Formula	Space group	Method	Formation energy from the elements [eV atom⁻¹]
Li2InSb	Fm-3m, no. 225	DFT (r2SCAN)	-0.44